formula & symmetry & method & K_0 [GPa] \\
\hline
AlNi4Fe & C2/m & EAM (force field) & 111 \\
Nb3Ti4 & I4/mmm & GGA-PBEsol & 136 \\
Al2Ga2Rh3RuTa4 & Imm2 & r²SCAN & 213 \\
Cu5Ag2 & I4/mmm & GGA-PBEsol & 148 \\
Ga2In2Ti2Ca & Imm2 & PET-OMat-S (machine-learned potential) & 68 \\
Y2SrTe4 & Cmcm & PET-OMat-S (machine-learned potential) & 38 \\
Hf2ZrTiSe8 & C2/m & PET-OMAD-S+D3(BJ) (machine-learned potential) & 46 \\
AlZnV3TiC2 & Cm & MACE-MPA-0 (machine-learned potential) & 172 \\